MnPtNi6 (Fm-3m); DFT (PBE) (remark: doubtful: it includes the strain energy of another functional's geometry); formation energy -0.08 eV per atom
Al₆Mn₆Tm (Immm); DFT (PBE); formation energy -0.25 eV per atom
cubic rhenium trioxide, initial space group R3̄c; MACE-MPA-0 (machine-learned potential); formation energy -1.81 eV per atom; vs expt.: formation enthalpy -605 kJ/mol (298 K)
AgBa3N (P63/mmc); DFT (PBEsol); formation energy -0.38 eV per atom
ZrHf₂GeO₈ (P4̄2m); SevenNet-0 (machine-learned potential); formation energy -3.05 eV per atom
NbZrN₂ (P4/mmm); DFT (PBEsol); formation energy -1.57 eV per atom
Sc2Os2O7 (Fd-3m); DFT (PBEsol) (remark: doubtful); formation energy -2.05 eV per atom
SnZnO₂ (P4/nmm); SevenNet-l3i5+D3(BJ) (machine-learned potential); formation energy -1.20 eV per atom
TaWC2 (Pmm2); r2SCAN meta-GGA; formation energy -0.23 eV per atom
Ni₅Ge₂Si₃ (P4/mmm); DFT (PBEsol); formation energy -0.29 eV per atom
titanium disulfide (P6₃mc); DFT (PBE) (remark: doubtful: it includes the strain energy of another functional's geometry); formation energy -1.36 eV per atom; vs expt.: TiS2 (hexagonal, P-3m1): formation enthalpy -407.1 kJ/mol (298 K)
InZn₂AgSe₄ (Cm); r2SCAN meta-GGA; formation energy -0.65 eV per atom
SnGaAg (I4mm); MACE-MPA-0 (machine-learned potential); formation energy 0.04 eV per atom
Zn₃CoO₄ (Pm); DFT (PBEsol); formation energy -1.23 eV per atom
CoCu5 (P-3m1); DFT (PBEsol); formation energy 0.05 eV per atom
AlGa₃N₄ (Cm); r2SCAN meta-GGA; formation energy -0.89 eV per atom